* epsilon-dititanium nitride, neutral nitrogen monovacancy (V_{N}), 24-atom cell, Ti-rich growth conditions: GGA-PBE defect formation energy 0.26 eV
* orthorhombic HfTa2C3 [Cmcm, #63]: PET-OMat-S (machine-learned potential) bulk modulus 284 GPa
* Sr2ZrTiO6 [I4/m], (100) surface, 11.2 Å film: GGA-PBE electron affinity 3.06 eV
* rhombohedral InSb3Te6 [R3m, #160], chlorine-on-tellurium substitution (Cl_{Te}) (site 2 of 6), substitution level 1/24: PBE+D3(BJ) substitution energy -0.52 eV
* monoclinic In6Te3Se2S [Cm, #8]: PBE+D3(BJ) mean distance from Se to its 3 nearest neighbours 2.727 Å, mean distance from Te to its 3 nearest neighbours 2.884 Å
* monoclinic ordered Zr0.5Ti0.5Si(010) surface [P2_1/m, #11], 5.6 Å thick film: rVV10 work function 4.09 eV
* alpha-Ga2O3 [R-3c], (0001) surface, 4.5 Å film: PBE+D3(BJ) calculated smallest direct gap 2.491 eV [measured: bulk Ga2O3 (corundum, R-3c): smallest direct gap = 5.32 eV]
* niobium(IV) selenide, neutral niobium monovacancy (V_{Nb}) in a sheet, 36-atom simulation cell: GGA-PBEsol work function 5.53 eV
* rhombohedral lithium gallium disulfide [R3m, #160], mercury-on-lithium substitution (Hg_{Li}), substitution level 1/7: MACE-MPA-0+D3(BJ) (machine-learned potential) substitution energy 2.23 eV
* tetragonal PbBi(110) surface [P4/mmm, #123], 12.2 Å thick film: SevenNet-l3i5 (machine-learned potential) surface energy 0.22 J/m²
* cubic PdCd3(111) surface [Pm-3m, #221], 7.2 Å thick film: GGA-PBE (remark: doubtful: it includes the strain energy of another functional's geometry) surface energy 0.50 J/m²
* tetragonal ScNbGa2(110) surface [P4/mmm, #123], 6.1 Å thick film: GGA-PBEsol surface energy 1.43 J/m²